Simulation summary

HISS run on CrTi₂MoN₄ [#156], (112̄0)-oriented surface, 5.6 Å thick film finished: theoretical E_gap = 0.00 eV
LDA run on SrAl₂Ge₂O₈ [#147] finished: theoretical E_gap = 3.72 eV
PBEsol run on Rb₃KZn₂SnPb [#6] finished: theoretical E_gap = 0.35 eV
PBEsol run on CaO₂ (calcium peroxide), (001) slab, thickness: approx. 14 Å finished: theoretical E_gap = 1.80 eV
PBEsol run on VMoF₆ [#148], (101̄0)-oriented surface, 7.4 Å thick film finished: theoretical E_gap = 0.00 eV
PBEsol run on Mg₃Rh₂NiIn₃ [#189], (101̄0)-oriented surface, 13.1 Å thick film finished: theoretical E_gap = 0.00 eV
PBEsol run on BeZnS2 [Pmn21], (110) surface, 9.7 Å film finished: theoretical E_gap = 2.01 eV
HISS run on Cs₂K₂HgSb₂ [#166], (112̄0)-oriented surface, 15.2 Å thick film finished: theoretical E_gap = 1.15 eV